DFT results

Crystal; Symmetry; System; Method; Remark; Energy of H2's fragments side by side in RPBE [eV]
La6AuTe5; P-3m1, #164; (01-14) surface; RPBE; on (01−14), next to Au and La; -0.21
Ti5C4O2; R-3m; (0001) surface; RPBE; on (0001), next to O; 0.16
Ni7Pt4Te; I4/mmm, #139; (0 0 1) surface; RPBE; on (001), next to Ni and Pt; 0.63
Li4MgO3; Pbcn; (100) surface; RPBE; on (100), next to Li and O; -0.05
Y2BiO2; I4/mmm; (103) surface; RPBE; on (103), next to O and Y; 0.57
NiCu6Ge; P4/mmm; (112) surface; RPBE; on (112), next to Cu and Ni; -0.63
PdPtSi2; P2_1/m, #11; (0 1 1) surface; RPBE; on (011), next to Si; -1.17
Rh2PtSn; R-3m, #166; (0001) surface; RPBE; on (0001), next to Pt; -0.40